DFT results

Fe5Co3Pd2 (P4/mmm), (101) surface, 10.8 Å film; DFT-PBEsol; WF: 4.29 eV
Nb5Se4 (I4/m), (110) surface, 20.9 Å film; DFT-r2SCAN; average DOS within approximately ±0.2 eV of the Fermi level: 0.464 states/eV per atom
orthorhombic TaNb2Ge6 (C222, #21); DFT-PBEsol; bulk modulus: 161 GPa
trigonal CoPdAu2In (P3m1, #156), substitutional silver on the indium site (Ag_In), 1 in 6; DFT-r2SCAN; cell length a: 4.304 Å; c: 5.661 Å; average bond length at the dopant site (11 nearest neighbors): 2.944 Å; ΔV/V (per-atom volumes): -0.349 %
copper sulfate, substitutional nitrogen on the oxygen site (N_O) (1-fold site) in a sheet, 1 in 16; r2SCAN+D3(BJ)-ATM (remark: not the ground state); substitution energy E_sub: 3.99 eV
pyrochlore mercury pyroantimonate, neutral missing oxygen atom (v_O) (2-fold site), 44-atom cell; DFT-HSE06; computed max. energy gap near EF: 1.346 eV; computed ε(lowest unoccupied) − ε(highest occupied): 1.346 eV
tetragonal MnCoZn2 (I4/mmm, #139); PBEsol+DMFT; largest screened d-shell local moment in the paramagnetic phase: 3.270 μ_B; largest instantaneous d-shell magnetic moment: 3.442 μ_B
HfFe4Ge6 (I-42m), (001) surface, 4.3 Å film; DFT-PBEsol; surface energy per unit area: 1.85 J/m²
monoclinic B2Al8P2SbAs7 (Pm, #6); DFT-r2SCAN; ρ: 3.699 g cm⁻³; average nearest-neighbor distance ⟨dNN⟩: 2.345 Å; cell length a: 6.774 Å; unit-cell parameter b: 3.901 Å; c: 16.22 Å; lattice angle β of the conventional cell: 97.99 degrees
tetragonal ScGeNbO6 (P42nm, #102), neutral missing oxygen atom (v_O) (site 3 of 3), 36-atom cell; DD-RSH-CAM; computed max. energy gap near EF: 3.641 eV; computed ε(lowest unoccupied) − ε(highest occupied): 3.641 eV
2H-barium nickelate, substitutional scandium on the nickel site (Sc_Ni), 1 in 6; LDA+U (remark: doubtful); cell spin magnetic moment: 0.461 μ_B; max. atomic spin moment ms: 0.031 μ_B
hexagonal La3RuIn(10-10) (P63/mmc, #194), 6.5 Å film; DFT-HSE06; computed bandgap energy: 0.00 eV
rhombohedral Al6Ge5 (R-3c, #167), substitutional tin on the aluminum site (Sn_Al), 1 in 24; DFT-r2SCAN; cell length a: 11.52 Å; c: 11.70 Å; average bond length at the dopant site (5 nearest neighbors): 2.774 Å; ΔV/V (per-atom volumes): 1.305 %
tetragonal TiCuAl6 (P4/mmm, #123), substitutional magnesium on the titanium site (Mg_Ti), 1 in 4; MACE-MPA-0 (machine-learned potential); substitution energy E_sub: 1.86 eV
rhombohedral Co5Te6(10-11) (R-3, #148), 16.2 Å film; DFT-PBEsol; average DOS within approximately ±0.2 eV of the Fermi level: 0.798 states/eV per atom
tetragonal SrZnSbF (P4/nmm, #129), neutral missing fluorine atom (v_F), 32-atom cell, from the pure elements; r2SCAN+D3(BJ)-ATM; E_f: 6.60 eV
PbCd2STe2 (P3m1), (11-20) surface, 7.0 Å film; DFT-HSE06; conduction band minimum below the vacuum level: 3.26 eV
SnClBr (Pnma), neutral Br vacancy, 24-atom cell; DD-r2SCANH; computed max. energy gap near EF: 1.685 eV; computed ε(lowest unoccupied) − ε(highest occupied): 1.655 eV; cell spin magnetic moment: 1 μ_B; max. atomic spin moment ms: 0.182 μ_B
tetragonal Au5Zn4Al(110) (P4/mmm, #123), 4.5 Å film; WC; average DOS within approximately ±0.2 eV of the Fermi level: 0.311 states/eV per atom
monoclinic Pd2InSb(001) (P21/c, #14), 9.2 Å film; DFT-PBEsol; surface energy per unit area: 1.28 J/m²
hexagonal Ta3GaC2 (P63/mmc, #194), neutral missing gallium atom (v_Ga), 48-atom cell; DFT-PBEsol; average DOS within approximately ±0.4 eV of the Fermi level: 0.329 states/eV per atom
orthorhombic ScPdP(010) (Pnma, #62), 7.6 Å film; DFT-PBEsol; computed bandgap energy: 0.22 eV
monoclinic Ta6CoC3S6 (C2/m, #12), neutral missing sulfur atom (v_S) (site 2 of 2), 32-atom cell, from the pure elements; r2SCAN+rVV10 (remark: doubtful: it includes the strain energy of another functional's geometry); E_f: 3.06 eV
monoclinic Sr3Cu2Ga7 (C2/m, #12); DFT-r2SCAN; average DOS within approximately ±0.4 eV of the Fermi level: 0.358 states/eV per atom
TaPd (P4/mmm), (110) surface, 7.9 Å film; DFT-PBEsol; surface energy per unit area: 2.69 J/m²
tetragonal CsRbCa2Bi2 (P4mm, #99); DFT-PBEsol; volume: 42.7 Å3/atom
Hf2TaSe6, isolated sheet; DFT-r2SCAN (remark: doubtful); average DOS within approximately ±0.4 eV of the Fermi level: 0.372 states/eV per atom
orthorhombic MnAu14Ge (Amm2, #38); DFT-PBEsol; average DOS within approximately ±0.4 eV of the Fermi level: 0.377 states/eV per atom; degree of spin polarisation around EF: -11.23 %; max. atomic spin moment ms: 4.028 μ_B
orthorhombic Ti2Pd2InSb (Fdd2, #43), substitutional tin on the indium site (Sn_In), 1 in 4; DFT-r2SCAN; cell length a: 8.715 Å; unit-cell parameter b: 8.720 Å; c: 12.40 Å; average bond length at the dopant site (10 nearest neighbors): 2.923 Å; ΔV/V (per-atom volumes): 0.064 %
hexagonal HCoOCl(11-20) (P63mc, #186), 4.9 Å film; DFT-PBEsol; ionisation energy: 5.97 eV
Z phase (NbCrN), substitutional tungsten on the niobium site (W_Nb), 1 in 8; DFT-PBEsol; substitution energy E_sub: 1.79 eV
cubic TiRhAs(110) (F-43m, #216), 4.1 Å film; DFT-r2SCAN; conduction band minimum below the vacuum level: 3.79 eV